With hybrid DFT (HSE06), we obtain for Sr3BN3 (P6_3/m) a calculated band gap of 1.5 eV.